When tetragonal CdHg5Mg2S8 (space group I-42m, no. 121) is calculated with hybrid DFT (HSE06), the heat of formation is -0.61 eV/atom.
When monoclinic Pb6S2SeTe3 (space group C2, no. 5) is calculated with hybrid DFT (HSE06), the heat of formation is -0.49 eV/atom.
When orthorhombic BiMg2O6P (space group Cmcm, no. 63) is calculated with rSCAN (remark: doubtful: it includes the strain energy of another functional's geometry), the heat of formation is -2.56 eV/atom.
When orthorhombic Au3Lu (space group Pmmn, no. 59) is calculated with DFT (r2SCAN), the heat of formation is -0.75 eV/atom.